{"formula": "Ba₂Au₇Zn", "sg": "P4̄m2", "xc": "DFT (r2SCAN)", "N(E_F) with SOC [per eV per atom]": 0.32}
{"formula": "Rh3Au2In8", "sg": "Cmmm", "xc": "DFT (r2SCAN)", "N(E_F) with SOC [per eV per atom]": 0.37}
{"formula": "Sc₂CoPt", "sg": "P4/mmm", "xc": "DFT (r2SCAN)", "N(E_F) with SOC [per eV per atom]": 0.36, "spin-orbit-corrected cohesive energy E_coh [eV/atom]": 5.30}
{"formula": "Ag₂CuPuO₆", "sg": "C2/m", "xc": "DFT (r2SCAN)", "N(E_F) with SOC [per eV per atom]": 0.24}
{"formula": "Y₄NiAu₃", "sg": "Pmm2", "xc": "DFT (r2SCAN)", "N(E_F) with SOC [per eV per atom]": 0.63}
{"formula": "YGa₂Sn₂", "sg": "Cmcm", "xc": "DFT (r2SCAN)", "N(E_F) with SOC [per eV per atom]": 0.39}
{"formula": "BaIr₂GeAs", "sg": "I4mm", "xc": "DFT (r2SCAN)", "N(E_F) with SOC [per eV per atom]": 0.40}
{"formula": "HfNi₆Ga", "sg": "P4/mmm", "xc": "DFT (r2SCAN)", "N(E_F) with SOC [per eV per atom]": 0.55}
{"formula": "IrPt2Sn4", "sg": "R-3m", "xc": "DFT (r2SCAN)", "N(E_F) with SOC [per eV per atom]": 0.33}
{"formula": "Nd₃Os", "sg": "Pnma", "xc": "DFT (r2SCAN)", "N(E_F) with SOC [per eV per atom]": 0.86}
{"formula": "Sm₂Pt₆P₃", "sg": "I4₁/amd", "xc": "DFT (r2SCAN)", "N(E_F) with SOC [per eV per atom]": 0.47}
{"formula": "AgBi₂SnSe₄", "sg": "P2/m", "xc": "r2SCAN+rVV10", "N(E_F) with SOC [per eV per atom]": 0.31}
{"formula": "Hf2InN", "sg": "R-3m", "xc": "DFT (r2SCAN)", "N(E_F) with SOC [per eV per atom]": 0.35}
{"formula": "Ti₅Si₂Bi₂", "sg": "Cmce", "xc": "DFT (r2SCAN)", "N(E_F) with SOC [per eV per atom]": 0.74}
{"formula": "Sc₆SbAs₂Te₃", "sg": "C2/m", "xc": "DFT (r2SCAN)", "N(E_F) with SOC [per eV per atom]": 0.41}
{"formula": "Mo2Sb3", "sg": "C2/m", "xc": "DFT (r2SCAN)", "N(E_F) with SOC [per eV per atom]": 0.31}
{"formula": "HfNiIrPt", "sg": "Pmmm", "xc": "DFT (r2SCAN)", "N(E_F) with SOC [per eV per atom]": 0.37, "spin-orbit-corrected cohesive energy E_coh [eV/atom]": 6.37}
{"formula": "WMo4Si3", "sg": "I4/mcm", "xc": "DFT (r2SCAN)", "N(E_F) with SOC [per eV per atom]": 0.52}
{"formula": "Pd₆Au₅Zn", "sg": "Cmmm", "xc": "DFT (r2SCAN)", "N(E_F) with SOC [per eV per atom]": 0.32}
{"formula": "Sc8CoPt2", "sg": "C2/m", "xc": "DFT (r2SCAN)", "N(E_F) with SOC [per eV per atom]": 0.80, "spin-orbit-corrected cohesive energy E_coh [eV/atom]": 4.90}
{"formula": "ScTi₂Sb", "sg": "Cmcm", "xc": "DFT (r2SCAN)", "N(E_F) with SOC [per eV per atom]": 0.86}
{"formula": "In₅Sn", "sg": "C2/m", "xc": "DFT (r2SCAN)", "N(E_F) with SOC [per eV per atom]": 0.43}
{"formula": "LiMgPtSn", "sg": "F4̄3m", "xc": "DFT (r2SCAN)", "N(E_F) with SOC [per eV per atom]": 0.25}
{"formula": "Ag₂CuSbTe₄", "sg": "I4̄2m", "xc": "r2SCAN+rVV10", "N(E_F) with SOC [per eV per atom]": 0.27}